Simulation summary

crystal, space group, case, method, remark, "dislocation binding energy of the defect with charge +1, positive if attractive [eV]"
Si, Fd-3m, "interstitial Cl at the 90° Shockley partial, Burgers vector 1/6⟨112⟩, line along ⟨110⟩, glide plane (111), core structure: glide set, with the double-period reconstruction, one defect per 15.4 Å of line", r2SCAN, this method missed its lab check, 1.77